DFT results

crystal & space group & method & remark & energy of mixing from HfB2 and HfC2 in the P6/mmm structure [meV/atom] \\
\hline
Hf$_2$B$_3$C & No. 44 & MACE-MPA-0 (machine-learned potential) & doubtful: the cell and its end members may not have kept one structure & -31.36 \\